Calculated properties

α-cristobalite SiO2(101) with a single-silanol density of 4.9 nm⁻², reaction O-GeH3* + H2O → O-GeH2(OH)* + H2 (co-reactant's ligand exchange; following O-H* + Ge2H6 → O-GeH3* + GeH4; the grafted Ge is bonded to one O of the surface; GeH3 = germyl), 1.63 nm² cell by transition-state theory on r²SCAN+rVV10 (remark: this method missed its lab check on barriers) -> lg(k/s⁻¹) for passage over the barrier from the adsorbed state at 300 °C -3.6, lg(k/s⁻¹) for passage over the barrier from the adsorbed state at 400 °C -1.6
β-Si3N4(0001) terminated with 6.0 NH2 and 6.0 NH groups per nm², reaction N-H* + AlH3(NEtMe2) → N-AlH2(NEtMe2)* + H2 (first ligand exchange), 1.50 nm² cell by transition-state theory on HSE06-D3(BJ)//r²SCAN+rVV10 with a CCSD(T) cluster correction (remark: r2SCAN+rVV10 missed its lab check on barriers) -> lg(k/s⁻¹) for passage over the barrier from the adsorbed state at 100 °C -1.5, lg(k/s⁻¹) for passage over the barrier from the adsorbed state at 200 °C 1.5, lg(k/s⁻¹) for passage over the barrier from the adsorbed state at 300 °C 3.5, lg(k/s⁻¹) for passage over the barrier from the adsorbed state at 400 °C 5.0